Calculated properties

pristine β-Ga2O3(010), C atom (bonded to 3 F and C; C-F 1.33 to 1.35 Å, C-C 1.55 Å) of intact adsorbed hexafluoroacetylacetone (enol), adsorbate coverage of 0.73 per nm² by PBEsol ΔSCF on r²SCAN+rVV10 geometries (remark: its lab check passed, but had no case like this; the surface is metastable, as it has a lower form; at best metastable, as a reacted form is lower; a bond of the surface opens) → C 1s core ionization energy (relative to the vacuum level of the surface with no adsorbate, calibrated using one experimental peak) 297.58 eV